First-principles data

With r2SCAN+rVV10, we obtain for a free-standing (011) slab of polar orthorhombic (Pca21) HfO2 with 3 cation layers (bulk polarization along c, pristine surfaces, named by the polarization of the unrelaxed slab) (remark: this method missed its lab check; the film left that phase as it relaxed, and what it became depends on the search) a change from the bulk in the spacing between cation layers 1 and 2 (counted from the polarization's positive face) of -0.6 % and a change from the bulk in the spacing between cation layers 2 and 3 (counted from the polarization's positive face) of -12.3 %.
Calculations on a free-standing (111) film of 8 cation layers cut from polar orthorhombic (Pca21) ZrO2 (polar axis c, with 1 × (F⁻ added on the positive face and O replaced by F on the negative face) per 46 Å² cell) with r2SCAN+rVV10 (remark: not checked against measurements) yield a change from the bulk in the spacing between cation layers 1 and 2 (counted from the polarization's positive face) of 0.2 %, a change from the bulk in the spacing between cation layers 2 and 3 (counted from the polarization's positive face) of -0.2 %, a change from the bulk in the spacing between cation layers 3 and 4 (counted from the polarization's positive face) of -0.1 %, a change from the bulk in the spacing between cation layers 4 and 5 (counted from the polarization's positive face) of 0.0 %, a change from the bulk in the spacing between cation layers 5 and 6 (counted from the polarization's positive face) of 0.0 % and a change from the bulk in the spacing between cation layers 6 and 7 (counted from the polarization's positive face) of 0.2 %.
With r2SCAN+rVV10, we obtain for a free-standing (-101) film of 8 cation layers cut from monoclinic (P21/c) Hf0.5Zr0.5O2 (Hf and Zr in alternate planes, with 1 × (O added as a peroxide) on each face per 35 Å² cell) (remark: not checked against measurements) a change from the bulk in the spacing between cation layers 1 and 2 (counted from the face with the higher vacuum level) of -7.3 %, a change from the bulk in the spacing between cation layers 2 and 3 (counted from the face with the higher vacuum level) of 2.8 %, a change from the bulk in the spacing between cation layers 3 and 4 (counted from the face with the higher vacuum level) of 0.9 %, a change from the bulk in the spacing between cation layers 4 and 5 (counted from the face with the higher vacuum level) of -0.3 %, a change from the bulk in the spacing between cation layers 5 and 6 (counted from the face with the higher vacuum level) of 2.1 % and a change from the bulk in the spacing between cation layers 6 and 7 (counted from the face with the higher vacuum level) of 1.2 %.
With r2SCAN+rVV10, we obtain for a free-standing (001) film of 7 cation layers cut from rutile (P42/mnm) SnO2 (bare) (remark: this method missed its lab check) a change from the bulk in the spacing between cation layers 1 and 2 (counted from the surface, mean of both faces) of -18.5 %, a change from the bulk in the spacing between cation layers 2 and 3 (counted from the surface, mean of both faces) of 10.1 % and a change from the bulk in the spacing between cation layers 3 and 4 (counted from the surface, mean of both faces) of -2.6 %.
Calculations on a free-standing (110) film of 10 cation layers cut from zinc blende (F-43m) AlN (indexed with a = 4.4 Å, b = 4.4 Å, c = 4.4 Å, (2×2) slab, each surface with 3 adsorbed HF per 54 Å²) with r2SCAN+rVV10 (remark: not checked against measurements) yield a change from the bulk in the spacing between cation layers 1 and 2 (counted from the surface, mean of both faces) of -2.2 %, a change from the bulk in the spacing between cation layers 2 and 3 (counted from the surface, mean of both faces) of 0.3 %, a change from the bulk in the spacing between cation layers 3 and 4 (counted from the surface, mean of both faces) of -0.1 %, a change from the bulk in the spacing between cation layers 4 and 5 (counted from the surface, mean of both faces) of 0.0 % and a change from the bulk in the spacing between cation layers 5 and 6 (counted from the surface, mean of both faces) of 0.0 %.
With r2SCAN+rVV10, we obtain for an isolated slab of 6 cation layers cleaved from bulk rutile TiO2 (P42/mnm) along the (101) plane ((2×1) cell, 5 H2O(ads)/50 Å² on each side) (remark: not checked against measurements; some molecules are loosely bound and turn easily; sensitive to the arrangement of H) a change from the bulk in the spacing between cation layers 1 and 2 (counted from the face with the higher vacuum level) of -0.5 %, a change from the bulk in the spacing between cation layers 2 and 3 (counted from the face with the higher vacuum level) of 0.6 %, a change from the bulk in the spacing between cation layers 3 and 4 (counted from the face with the higher vacuum level) of -0.7 %, a change from the bulk in the spacing between cation layers 4 and 5 (counted from the face with the higher vacuum level) of 1.4 % and a change from the bulk in the spacing between cation layers 5 and 6 (counted from the face with the higher vacuum level) of -1.9 %.